Simulation summary

We ran DFT-PBEsol on a (100) film of Pd7Cu5 (about 7 Å thick ({10-10} on the underlying hexagonal axes)) and found that its density of electronic states g(E) within roughly 0.2 eV on either side of the Fermi level is 1.487 states/eV per atom. When the (001) surface of Ca2ScO3 (space group Immm) (9.9 Å film) is calculated with HSE03, the calculated E$_{gap}$ is 0.00 eV. We ran DFT (LDA) on orthorhombic InBiO$_{3}$(001) (space group #62) (d$_{slab}$ = 5.6 Å) and found that its ionization energy is 5.54 eV. When the (110) surface of Heusler YCu2In (space group Fm-3m) (9.2 Å film) is calculated with DFT-r2SCAN (remark: doubtful: the cells may differ in a second way, such as a distortion that only some of them made, so their differences needn't come from the stated change), the workfunction is 3.85 eV. We ran HISS on a neutral cobalt-site vacancy in rhombohedral NiCoHf$_{2}$Si$_{2}$ (space group #160) (24-site supercell) and found that its density of electronic states g(E) within roughly 0.4 eV on either side of the Fermi level is 0.120 states/eV per atom, its degree of spin polarisation around E$_{F}$ is -32.94 %, its cell spin magnetic moment is 2.868 μB and its largest local magnetic moment (spin contribution) is 1.119 μB. We ran DFT-r2SCAN on tetragonal RuW$_{4}$Ta$_{5}$(110) (space group #123) (d$_{slab}$ = 9.0 Å) and found that its specific surface energy is 3.07 J/m². We ran DFT-PBEsol on a neutral Sn vacancy (site 2 of 3) in Sr2InRh3Sn4 (space group P-4m2) (30-atom cell, from the pure elements) and found that its formation energy is 2.61 eV. We ran DFT-r2SCAN on monoclinic NiPd$_{2}$SiGe$_{3}$ (space group #8) and found that its calculated E$_{gap}$ is 0.00 eV. We ran DFT (LDA) on Cu2PdCo4Pt (space group P4/mmm) and found that its density of electronic states g(E) within roughly 0.4 eV on either side of the Fermi level is 1.229 states/eV per atom, its degree of spin polarisation around E$_{F}$ is -62.91 % and its largest local magnetic moment (spin contribution) is 1.668 μB. When zinc at the titanium position in A15 IrTi$_{3}$ (8.33% Zn-doped) is calculated with DFT-r2SCAN, the unit cell dimension a is 4.978 Å, the doped-site bond distance d$_{avg}$, averaged over the 14 nearest neighbours is 2.879 Å and the lattice volume change on a per-atom basis is -1.109 %. We ran DFT-PBEsol on a (0001) film of Hf2Se (about 12 Å thick, with Ti for the outermost Hf) and found that its workfunction is 3.86 eV. When orthorhombic Sn$_{3}$Sc$_{4}$Mg$_{2}$Si (space group #38) is calculated with DFT-r2SCAN, the mean interatomic distance between silicon and its 9 nearest neighbouring atoms is 2.857 Å. We ran DFT-r2SCAN on a neutral silicon-site vacancy (site 6 of 8) in monoclinic Ni$_{4}$PtIr$_{3}$Si$_{8}$ (space group #6) (32-atom cell, μ$_{i}$ = μ$_{i}$(pure element)) and found that its formation energy is 2.35 eV. When the (100) surface of FeCo5Ni2 (space group I4/mmm) (3.5 Å film) is calculated with EAM (force field), the specific surface energy is 2.02 J/m². We ran PET-OMat-S+D3(BJ) (machine-learned potential) on wurtzite CdSe(10$\bar{1}$0) (d$_{slab}$ = 11.2 Å) and found that its specific surface energy is 0.41 J/m². We ran DFT-r2SCAN on triclinic Zn$_{2}$Hg$_{3}$Mg$_{2}$SbTe$_{6}$ (space group #1) (distant dopant pair) and found that its unit cell dimension a is 8.900 Å, its unit-cell parameter b is 10.23 Å, its cell length c is 11.94 Å and its shortest Sb–Sb distance is 6.308 Å. We ran SevenNet-0 (machine-learned potential) on hafnium at the yttrium position in hexagonal PtYP (space group #187) (1 in every 12 substituted) and found that its ΔE$_{sub}$ is 0.93 eV. When trigonal Al$_{2}$Ga$_{3}$InN$_{6}$(10$\bar{1}$0) (space group #157) (d$_{slab}$ = 9.6 Å) is calculated with r2SCAN+rVV10, the ionization energy is 6.18 eV. When a neutral aluminum-site vacancy in trigonal Al$_{2}$MoTi$_{3}$ (space group #164) (54-site supercell) is calculated with HISS, the density of electronic states g(E) within roughly 0.4 eV on either side of the Fermi level is 0.352 states/eV per atom. We ran SCAN+rVV10 on the (001) surface of Pt8Ge (space group I4/mmm) (4.0 Å film) and found that its calculated E$_{gap}$ is 0.00 eV. We ran BEEF-vdW on the (001) surface of La3Ni3Ge2 (space group Cmcm) (7.9 Å film) and found that its workfunction is 3.48 eV. When monoclinic ZrSeTe (space group #11) is calculated with rVV10, the calculated E$_{gap}$ is 0.00 eV. When trigonal In$_{3}$CuCo(11$\bar{2}$0) (space group #156) (d$_{slab}$ = 4.4 Å) is calculated with DFT-HSE06 (remark: doubtful: it includes the strain energy of another functional's geometry), the specific surface energy is 0.96 J/m². We ran DFT-r2SCAN on orthorhombic CdCu$_{2}$GeSe$_{4}$ (space group #42) and found that its calculated E$_{gap}$ is 0.15 eV. As measured, CdCu2GeSe4 (α, stannite type, I-42m) has a band gap of 1.2 eV.